Simulation summary

crystal; space group; case; method; remark; result
zincite (zinc oxide); -; sulfur-vacancy pair (S_O–V_O), charge +1, spin 1/2, about Cs symmetry, nucleus: O with 4 Zn at 1.94 to 1.99 Å, 4.73 Å from the atom with the most spin, mean of 2 alike; HSE; this charge is never the stable one; net p spin on the atom (in its PAW sphere) 0.018 electrons
V_O with added N near the a-HfO2/a-InGaZn4O7 interface; -; 1.0 Å from interface 1 on the amorphous HfO2 side; r²SCAN; "one site in one model; the defect moves or rebonds away from this site; a lower structure may be missing; includes a wider rearrangement of the stack; not checked against measurements"; "binding energy (positive if bound) relative to a free N atom (Fermi level at the VBM of amorphous InGaZn4O7) 3.84 eV; binding energy (positive if bound) relative to a free N atom (Fermi level at mid-gap of amorphous InGaZn4O7) 1.86 eV"
hydrogenated amorphous silicon carbon nitride (SiCN:H) with 21 at.% H (model composition Si46N32C26H28); -; reaction Si-N + H2 → Si-H + H-N of one molecule with one Si-N bond, at one 1.74 Å bond picked as typical, with the attacked Si bonded to 2 N and 2 C, and the leaving N to 3 Si at angles of 90° and 129° to the bond, at the transition state; r²SCAN+rVV10; "the glass is a bond-switching model; other bonds change too; the highest of 2 saddles; the attacked bond doesn't fully break"; "Bader charge of the attacked Si 2.95 e; Bader charge of the leaving N -2.20 e; Bader charge of the molecule's attacking H -0.50 e; Bader charge of the transferred H 0.31 e"
monoclinic zirconium dioxide; P2_1/c, monoclinic; fluorine-scandium pair (F_O–Sc_Zr), charge +1, spin 1/2, on the O site with 3 Zr at a mean 2.09 Å, about C1 symmetry, nucleus: Zr with 7 O at 2.05 to 2.24 Å, 2.19 Å from the atom with the most spin; DD-PBE0 on HSE06 geometries; "the isotropic part is numerically unsure by about 3 MHz; the isotropic part lacks core polarization"; isotropic ⁹¹Zr hyperfine coupling a 9.79 MHz
hexagonal lanthana; P-3m1, trigonal; nitrogen-zirconium pair (N_O–Zr_La), charge +3, spin 1/2, on the O site with 4 La at a mean 2.39 Å, about C1 symmetry, nucleus: Zr with 5 O at 2.08 to 2.17 Å and 1 N at 2.25 Å, part of the defect, 2.25 Å from the atom with the most spin; PBEsol on HSE06 geometries; the isotropic part lacks core polarization; axial ⁹¹Zr hyperfine coupling b (A∥ = a + 2b) -1.93 MHz
a-InGaZnO (In:Ga:Zn = 2:2:1); -; mean spectrum of 8 random O atoms, no defects, quench #5, broadening = 1 eV, energy calibrated to expt. ZnO peak; r²SCAN with half a core hole; "not checked against measurements; a learned potential made the glass"; peak cross-section of the O K-edge absorption (the only peak) 1.00 Mb
F-doped (11-24)[1-100] symmetric tilt grain boundary in hcp Ru; -; occupying Ru lattice sites, 1.55 solutes per nm²; r²SCAN + Landauer transport; "this method missed its lab check on pure metals' clean boundaries; may not be converged"; "specific resistance added to the clean boundary's 0.034 fΩ m²; specific resistance 0.776 fΩ m²; mean electron reflection probability 57.8 %; Landauer conductance per area 0.7445 ×10¹⁵ S/m²"
beta-silicon nitride; P6_3/m, hexagonal; magnesium-titanium pair (Mg_Si–Ti_Si), total magnetic moment 0 μB for q = -2 and 1 μB for q = -3; HSE; the pair isn't bound at some charges; "mass-weighted displacement ΔQ between the charge states (-2/-3) 1.10 amu^½ Å; largest displacement of an atom between the charge states (-2/-3) 0.10 Å"
4H-SiC(11-20) (rest of the surface covered with H); -; "reaction SiH2Cl* + H* → SiH2* + HCl(g) (elimination from an adsorbed fragment; the group's Cl leaves with the other site's H) at two bonded surface atoms (Si-SiH2Cl and C-H), slab area 1.07 nm² per cell"; transition-state theory on rev-vdW-DF2//r²SCAN+rVV10; "not checked against measurements; the reference surface relaxed to a lower form"; "log10 of the rate constant of crossing the barrier in s⁻¹ (1100 °C) 1.0; log10 of the rate constant of crossing the barrier in s⁻¹ (1350 °C) 2.9; log10 of the rate constant of crossing the barrier in s⁻¹ (1600 °C) 4.3"
a single In adatom on Pt(100); -; -; GGA-PBEsol; the same calculation in r2SCAN+rVV10 missed its lab check on barriers; "hopping diffusion barrier in the easiest direction 0.681 eV; barrier for exchange with a surface atom 0.756 eV"
aqueous Ge-O scission with HF as the etching species (GeH2(SiH3)-OH cluster for SiGe); -; 3 extra explicit H2O, [etchant] = 1 M, associative pathway; ωB97M-V/C-PCM//B3LYP-D4; this method missed its lab check; "Gibbs energy of the intermediate relative to the separated reactants (adduct, 25 °C) 5.2 kJ/mol; Gibbs energy of the product complex relative to the separated reactants (25 °C) 6.3 kJ/mol"
Si-Ge bond breaking by F⁻(aq) in SiGe modeled as a SiF3-Ge(SiH3)3 cluster; -; 3 extra explicit H2O, [etchant] = 1 M, associative pathway; LC-ωPBE-D3(BJ)/SMD//B3LYP-D4; "this method missed its lab check; no saddle was found, so a constrained structure stands in for it"; Gibbs energy of the first transition state relative to the separated reactants (Si-F forms, 25 °C) 31.3 kJ/mol